compound  case  functional  remark  T_min of the ALD window (scan range 50–400 °C) [°C]
thermal ALD of Rh on Rh(111) from Rh(EtCp)(CO)2, then CH3CH2I, then H2  doses: 10 Pa for 2 s then 100 Pa for 10 s then 100 Pa for 10 s, with 5 s purges  a mean-field microkinetic model on optB88-vdW//rev-vdW-DF2 (worse than guessing on published processes)  this model missed its lab check; the model has no sink for the precursor's carbon, so any that stays limits growth; the window has gaps  100
two-step thermal ALD of Ru on Ru(0001) with a (DMPD)(EtCp)Ru half-cycle followed by the HCOOH half-cycle  doses: 10 Pa for 2 s then 100 Pa for 10 s, with 5 s purges, dmpd: 2,4-dimethylpentadienyl  a mean-field microkinetic model on optB88-vdW//rev-vdW-DF2 (worse than guessing on published processes)  this model missed its lab check; the model has no sink for the precursor's carbon, so any that stays limits growth  400